Computed values

Calculations on an O atom (bonded to 1 Ga and 3 Zn; 3.44 Å from the defect) at interstitial H (charge -1; as a hydroxyl; nearest metals Zn at 2.4 Å, Zn at 2.5 Å, In at 2.7 Å, In at 2.9 Å and In at 3.0 Å) in amorphous In-Ga-Zn-O (In:Ga:Zn = 2:1:2) with r²SCAN (remark: not checked against measurements; a learned potential made the glass; it may ionize in a larger cell; metals trap two of the electrons, and in HSE06 such forms are almost never as stable as charge +1; includes a lasting rearrangement of the glass; without the cell's charged background, about 0.2 eV higher per unit of positive charge; with the core hole its sign may differ) yield an O 1s XPS binding energy shift (initial-state approximation) referenced to the mean of all O sites in the defect-free film of -0.19 eV and an initial-state oxygen 1s core-electron binding energy minus that of the same atom without the defect of -0.24 eV.
With r2SCAN on r2SCAN+rVV10 geometries, we obtain for a freestanding HfO$_2$ membrane with (101) faces and 6 cation layers, derived from the tetragonal P42/nmc polymorph (indexed on a 3.6 × 3.6 × 5.2 Å cell, with 2 H2O taken up on each face, doped with 1 La for Hf and 1 interstitial H per 45 Å² cell, dopants in the second cation layer at the face with the lower vacuum level before doping) (remark: the same calculation in r2SCAN+rVV10 missed its lab check; the doped film is only metastable) a dopant segregation energy (mid-film reference, negative when segregation is favored) of -0.303 eV per La.
Calculations on O interstitial near the GeO$_2$–Ge(001) interface (0.6 Å into the amorphous GeO2 from interface 1, bonded to 2 Ge at charge 0, bonded to 2 Ge at charge -2) with HSE (remark: one site in one model; one charge is only metastable; the defect moves or rebonds away from this site; this method missed its lab check; includes rebonding) yield a ΔQ (0/-2) of 21.9 amu^½ Å.
With r2SCAN with semicore states, we obtain for a Zn atom (bonded to 4 O at 1.95 to 2.18 Å) in amorphous Ga-Zn mixed oxide with a molar Ga-to-Zn ratio of 1:2 (defect-free, quenched sample 4) (remark: such values missed their lab check; a learned potential made the glass) a ⁶⁷Zn quadrupole coupling constant (C_Q) of 20.4 MHz.
Calculations on Al(CH$_3$)$_3$ on Al-terminated RuAl(100) with 13.0 F atoms per nm² preadsorbed (1.07 nm² cell) with optB88-vdW//rev-vdW-DF2 (remark: the same calculation in rev-vdW-DF2 missed its lab check on clean surfaces; the surface itself rearranges; the layer rearranges into a higher form than its reference, and a lower one may exist) yield a ΔE$_{ads}$ (negative for stable adsorption) of -1.28 eV.
With r2SCAN molecular dynamics, we obtain for the recoil ejection of Si from the surface of α-cristobalite SiO2(101) with 4.9 single silanols per nm², then modified (OH replaced by Cl: 1.2 per nm²) (kick along the outward normal to the Si atom, which has 4 Si-O bonds to the surface and lies 2.77 Å below the highest atom, 1.63 nm² cell at 0 K, one trajectory after a recoil of 30.48 eV) a Si height change z(35.39 fs) − z(0) of 3.58 Å, a Si height change z(42.57 fs) − z(0) of 4.01 Å, a Si height change z(53.07 fs) − z(0) of 4.56 Å, a Si height change z(63.57 fs) − z(0) of 5.04 Å and a Si height change z(75.57 fs) − z(0) of 5.55 Å.
With r²SCAN, we obtain for the C_i–P_Ru defect pair in hexagonal Ru (elemental ruthenium) in P6$_3$/mmc (96-site supercell) (remark: not checked against measurements; the interaction reaches far, so further shells and periodic images may matter) a maximum binding energy among the configurations examined (attraction positive) of 0.390 eV.
Calculations on Al(CH$_3$)$_3$* dissociation into Al(CH$_3$)$_2$* and CH$_3$* on Mo(321) with 3.0 preadsorbed (CH$_3$)$_3$CN per nm² (1.67 nm² cell) with harmonic transition-state theory on optB88-vdW//rev-vdW-DF2 (remark: the same calculation in rev-vdW-DF2 missed its lab check on clean surfaces' barriers; it may split as it lands; the layer has a lower arrangement that the search missed; the layer rearranges into a higher form than its reference, and a lower one may exist; the search may have missed a lower arrangement of the layer; may be too fast, as any rise to the separated fragments isn't counted) yield a log10(k$_f$/s⁻¹) at 200 °C of 9.4, a log10(k$_f$/s⁻¹) at 300 °C of 10.0 and a log10(k$_f$/s⁻¹) at 400 °C of 10.4.